{"compound": "the reaction CH2C(CH)N* + O* → CHC(CH)N* + OH* on Mo(111)", "method": "harmonic transition-state theory on rev-vdW-DF2", "remark": "this method missed its lab check on barriers", "base-10 logarithm of the per-site forward rate constant in s⁻¹ at 200 °C and unit coverages": -2.1, "base-10 logarithm of the per-site forward rate constant in s⁻¹ at 300 °C and unit coverages": 0.5, "base-10 logarithm of the per-site forward rate constant in s⁻¹ at 400 °C and unit coverages": 2.4, "log10 of the backward rate constant in site⁻¹ s⁻¹ at 300 °C and unit coverages": 3.7}
{"compound": "decomposition of adsorbed Zn(C2H5)2 to adsorbed Zn(C2H5) and adsorbed C2H5 on Rh(111) with 6.0 preadsorbed Cl atoms per nm²", "system": "lateral cell area: 1.01 nm²", "method": "harmonic transition-state theory on rev-vdW-DF2", "remark": "this method missed its lab check on clean surfaces' barriers; may be too fast, as any rise to the separated fragments isn't counted", "log10 kf(200 °C) in s⁻¹": 12.4, "log10 kf(300 °C) in s⁻¹": 12.5, "log10 kf(400 °C) in s⁻¹": 12.6}
{"compound": "the reaction Ru(cymene)* + O* → Ru* + cyclo[C(CH(CH3)2)CHCHC(CH3)(O)CHCH]* on Ru(10-15)", "system": "cymene: p-cymene", "method": "harmonic transition-state theory on r2SCAN+rVV10//rev-vdW-DF2", "remark": "the same calculation in rev-vdW-DF2 missed its lab check on barriers; only an estimate, as no saddle converged", "base-10 logarithm of the per-site forward rate constant in s⁻¹ at 200 °C and unit coverages": -21.8, "base-10 logarithm of the per-site forward rate constant in s⁻¹ at 300 °C and unit coverages": -15.8, "base-10 logarithm of the per-site forward rate constant in s⁻¹ at 400 °C and unit coverages": -11.6, "log10 of the backward rate constant in site⁻¹ s⁻¹ at 300 °C and unit coverages": -0.7}
{"compound": "cleavage of bromine from surface-bound AlHBr2, with AlHBr and Br both staying adsorbed, on Al3Ti(110) terminated by aluminum", "method": "harmonic transition-state theory on RPBE//rev-vdW-DF2", "log10 kf(200 °C) in s⁻¹": 10.0, "log10 kf(300 °C) in s⁻¹": 10.4, "log10 kf(400 °C) in s⁻¹": 10.8, "log10 of the backward rate constant in site⁻¹ s⁻¹ at 300 °C and unit coverages": 11.8, "reactive sticking coefficient at 300 °C (log10)": 0.0}
{"compound": "elementary step CH2* → CH* + H* on the Ni-terminated (100) surface of δ-Ni2Si (axes b < a < c)", "method": "harmonic transition-state theory on optB88-vdW//rev-vdW-DF2", "remark": "the same calculation in rev-vdW-DF2 missed its lab check on barriers", "log10 kf(200 °C) in s⁻¹": 4.4, "log10 kf(300 °C) in s⁻¹": 5.9, "log10 kf(400 °C) in s⁻¹": 7.0, "log10 of the backward rate constant in site⁻¹ s⁻¹ at 300 °C and unit coverages": 8.1}
{"compound": "CH* dissociation to C* and H* on the Co/Si termination of CoSi2(110)", "method": "harmonic transition-state theory on optB88-vdW//rev-vdW-DF2", "remark": "the same calculation in rev-vdW-DF2 missed its lab check on barriers", "log10 kf(200 °C) in s⁻¹": -4.6, "log10 kf(300 °C) in s⁻¹": -1.4, "log10 kf(400 °C) in s⁻¹": 0.8, "log10 of the backward rate constant in site⁻¹ s⁻¹ at 300 °C and unit coverages": 5.8}
{"compound": "reaction Ni(iPr-amd)2* → Ni(CH3CH(CH3)NC(CH3)NC(CH3)CH3)(iPr-amd)* + H* on Al/Ni-terminated NiAl(110) precovered with 0.6 iPr-amd per nm²", "system": "1.64 nm² cell, iPr-amd: N,N'-diisopropylacetamidinate", "method": "harmonic transition-state theory on RPBE//rev-vdW-DF2", "remark": "may be too fast, as any rise to the separated fragments isn't counted; the reactant is unbound in this method, so this means little", "log10 kf(200 °C) in s⁻¹": -4.5, "log10 kf(300 °C) in s⁻¹": -1.6, "log10 kf(400 °C) in s⁻¹": 0.5}
{"compound": "the reaction C2H5* → CH3* + CH2* on Si-terminated C49-TiSi2(021) (axes a < c < b)", "method": "harmonic transition-state theory on optB88-vdW//rev-vdW-DF2", "remark": "the same calculation in rev-vdW-DF2 missed its lab check on barriers", "log10 kf(200 °C) in s⁻¹": -8.0, "log10 kf(300 °C) in s⁻¹": -4.2, "log10 kf(400 °C) in s⁻¹": -1.5, "log10 of the backward rate constant in site⁻¹ s⁻¹ at 300 °C and unit coverages": -5.4}
{"compound": "splitting of surface-bound Mo(NH3)(CO) into surface-bound Mo(NH2)(CO) and one hydrogen adatom on the (001) face of beta-Mo2N terminated by molybdenum and nitrogen", "method": "harmonic transition-state theory on rev-vdW-DF2", "remark": "this method missed its lab check on barriers", "log10 kf(200 °C) in s⁻¹": 4.1, "log10 kf(300 °C) in s⁻¹": 5.4, "log10 kf(400 °C) in s⁻¹": 6.4, "log10 of the backward rate constant in site⁻¹ s⁻¹ at 300 °C and unit coverages": -2.3}
{"compound": "transfer of N(CH3)2 from adsorbed Al(N(CH3)2)Cl to the Al-terminated Al3Ta(110) surface leaving adsorbed AlCl", "method": "harmonic transition-state theory on RPBE//rev-vdW-DF2", "log10 kf(200 °C) in s⁻¹": 2.2, "log10 kf(300 °C) in s⁻¹": 4.1, "log10 kf(400 °C) in s⁻¹": 5.5, "log10 of the backward rate constant in site⁻¹ s⁻¹ at 300 °C and unit coverages": 9.1}